An In atom (neighbours O at 2.08, 2.09, 2.13, 2.24, 2.38 and 2.64 Å; nearest metal Zn at 2.85 Å; 5.76 Å from the defect) at an O vacancy holding one H (charge 0; as H on metal; the missing O was bonded to 1 In, 1 Ga and 1 Zn; nearest metals Ga at 1.9 Å, Zn at 2.3 Å, In at 2.3 Å, Zn at 2.7 Å and In at 3.2 Å) in underdense amorphous InGaZnO4 of density 5.24 g/cm³ was studied in r2SCAN (remark: a learned potential made the glass; it may ionize in a larger cell; this form is never the stable one in HSE06), where its net s spin on the atom (in its PAW sphere) equals 0.002 electrons, its net p spin on the atom (in its PAW sphere) equals 0.000 electrons and its net d spin on the atom (in its PAW sphere) equals 0.000 electrons.